Calculated properties

According to vdW-DF-C09, the neutral Pd_Ge defect in SrPdMnGe2 in I-4m2 (simulation box of 25 atoms) has a density of states within about 0.4 eV of the Fermi level of 0.544 states/eV per atom, a spin polarisation near the Fermi level of 7.11 %, a net spin moment of the cell of 16.41 μB and a largest spin moment on one atom of 3.571 μB.
At the r²SCAN+SOC level, the (110) TiIn surface in Pmma (slab thickness = 10.2 Å) shows a surface energy of 1.36 J/m2.
At the LDA level, a two-dimensional crystal of SbSe2 in P-3m1 (layer number N = 1) shows a work function of 5.45 eV.
According to r²SCAN+rVV10, the (11-20) CrN2 surface in P-6m2 (slab thickness = 5.4 Å) (remark: doubtful: it includes the strain energy of another functional's geometry) has a surface energy of 2.73 J/m2.